Compound; Space group; Theory; Result
SmNi2P2; Fmmm, No. 69; hybrid DFT (HSE06); "density of states within about 0.4 eV of the Fermi energy 0.301 states/eV per atom; maximum site-projected spin moment 5.134 μ_B"
PdNiP; P-62m, No. 189; HSEsol; density of states within about 0.4 eV of the Fermi energy 0.323 states/eV per atom
PdPtZn10; C2/m, No. 12; r²SCAN+SOC; "density of states within about 0.4 eV of the Fermi energy 0.234 states/eV per atom; ΔH_mix relative to PdZn5 (Cmmm) and PtZn5 (Cmmm) -0.211 meV/atom"
Ta3B2S; P63/mmc; DFT-PBEsol; "density of states within about 0.4 eV of the Fermi energy 0.332 states/eV per atom; polycrystalline shear modulus in the Voigt-Reuss-Hill approximation 139.9 GPa; Hill-averaged Young's modulus 347.3 GPa; single-crystal elastic constant C11 383.1 GPa; single-crystal elastic constant C12 99.12 GPa; single-crystal elastic constant C13 172.2 GPa"